Computed values

Ba3Ag2Si2Te8 [I-42d, #122] was studied in r2SCAN+rVV10, where its V/N equals 34.2 Å3/atom.

Within r²SCAN, MnPtGe [F-43m, #216] is found to have a crystal density of 10.23 g/cm3, a ΔE vs. competing phases of 30 meV per atom, an energy of cohesion of 4.74 eV per atom and an electronic DOS g(EF) of 0.52 per eV per atom.

Tl2Ta3NbO11 [C2221, #20] was studied in r2SCAN with the gap of HSE06, with independent particles, where its thin-film extinction coefficient (k) at λ = 532 nm equals 0.00 and its film refractive index at 532 nm equals 2.71.

Within r²SCAN, GdRu2Sb [Fm-3m] is found to have a shear elastic modulus of 80 GPa and a Young's modulus of 207 GPa.

Be2Al3BS8 [P-4, #81] was studied in HSE06, where its calculated minimum direct band gap equals 3.97 eV, its crystal density equals 2.41 g/cm3 and its ΔE vs. competing phases equals 27 meV per atom.

Within perturbation theory (r2SCAN), ordered GeSe0.5S0.5 [R3m, #160] (temperature: 600, bands: hse06, carriers: holes, doping: 19) is found to have an electronic relative permittivity εel provided to AMSET of 13.6.

Within HSE06, Sr3PbO4 [R3m, #160] (carriers: holes) is found to have a hole effective mass along the lightest direction (HSE06, no SOC) of 0.32 m0, a non-SOC HSE06 hole mass in the direction of largest mass of 0.37 m0, an assured m*_DOS,h (HSE06, no SOC) of 0.34 m0, a p-type Fermi surface complexity factor calculated with HSE06 neglecting spin–orbit interaction of 0.90, an assured hole complexity factor calculated with the HSE06 hybrid functional neglecting spin–orbit coupling of 0.90 and a minimum vertical separation between the two highest valence bands near the VBM (HSE06 without SOC) of 2.81 eV.

Chevrel-phase LaMo6Se8 was studied in r²SCAN, where its V/N equals 21.3 Å3/atom.

Within DD-r2SCANH with spin-orbit coupling, BeSiSe3 [Cc, #9] is found to have a smallest vertical gap relative to the band gap Eg, both from DD-r2SCANH of 0.01 eV.

Ta2Si2P5 [R3m, #160] (spin-orbit: if heavy) was studied in Eliashberg theory (on r2SCAN's linear response, with PBEsol's spin-orbit correction), where its r2SCAN-based isotropic Migdal–Eliashberg critical temperature corrected for spin-orbit interaction where applicable equals 2.7 K, its anisotropic Eliashberg Tc (r2SCAN, with any spin-orbit correction) equals 3.5 K, its r2SCAN electron-phonon coupling constant λ including any spin-orbit correction equals 0.61, its α²F-weighted log-average phonon energy from r2SCAN, including any correction for SOC equals 15.8 meV, its Sommerfeld coefficient γ (r2SCAN, SOC-corrected where applicable) equals 12.29 mJ/(mol K²) and its clean-limit London penetration depth (r2SCAN, with any spin-orbit correction) equals 122 nm.

Ca3La2C10 [Immm, #71] was studied in r²SCAN, where its shear elastic modulus equals 32 GPa and its Young's modulus equals 85 GPa.

Within r²SCAN, Ca [I4/mmm] is found to have an intrinsic resistivity at 300 K of 9.1 uOhm cm. When Ca (fcc, Fm-3m) is measured, the resistivity is 3.6 μΩ cm (295 K).

Within r2SCAN+rVV10, Pb3SnGe4Te8(4 0 -3) [Cm, #8] is found to have a specific surface energy of 0.38 J m-2.

body-centered tetragonal zinc oxide was studied in r2SCAN, quasi-harmonic to first order, where its direction-averaged linear expansion coefficient αL(300 K) computed with the r2SCAN functional equals 3.3 10⁻⁶/K, its linear thermal expansivity α averaged from 300 K to 1000 K using the r2SCAN meta-GGA equals 4.8 10⁻⁶/K, its average Grüneisen parameter at 300 K (r2SCAN) equals 0.49 and its thermal pressure coefficient αK_T at 300 K calculated with r²SCAN equals 1.31 MPa/K. Experiment gives ZnO (hexagonal, P63mc) a linear thermal expansion coefficient of 4 10⁻⁶/K (single crystal, whisker). Experiment gives ZnO (wurtzite, P63mc) a Grüneisen parameter of 0.806 (single crystal, 293 K, ultrasonic pulse).

Within r2SCAN with the gap of HSE06, with independent particles, BeSi3B21P3 [Pm, #6] is found to have a max. principal optical refractive index extrapolated to zero photon energy of 2.87 and a Wemple–DiDomenico oscillator energy of 6.4 eV.

ZrSnTe3(10-14) [R-3, #148] was studied in r²SCAN, where its specific surface energy equals 0.24 J m-2.

Within phonons alone in PBEsol, with the spins held in order, at 300 K, TcMn3B4 [Cmc21, #36] is found to have a phonon-limited electrical resistivity at 300 K of 69.75 uOhm cm and a mean free path of conduction electrons at 300 K limited by lattice vibrations alone of 2.5 nm.

Within r²SCAN, Os3IrSi4 [R3, #146] is found to have a B0 of 171 GPa.

Within r²SCAN, KSnBi [Imm2, #44] is found to have a ΔEf of -0.31 eV per atom.

Cs6Ta5ReOCl4F30 [P1, #1] was studied in DD-RSH-CAM with spin-orbit coupling, where its calculated VBM–CBM gap equals 5.97 eV.

Cs5Co9CuAs10 [P-1, #2] was studied in r²SCAN, where its crystal density equals 5.97 g/cm3, its ΔE vs. competing phases equals 14 meV per atom, its energy of cohesion equals 3.50 eV per atom and its electronic DOS g(EF) equals 0.44 per eV per atom.

CaPtSi [P213, #198] was studied in r2SCAN, from the optical spectrum, where its Drude plasma energy ħω_p equals 2.86 eV.

Ni12B3P(1 1 0) [Pm, #6] (spin-unpolarized) was studied in PBEsol, where its specific surface energy equals 2.43 J m-2.

Within r2SCAN+rVV10, In2SnSe3 [P3m1, #156] is found to have a magnetization M of 0.00 μB per atom.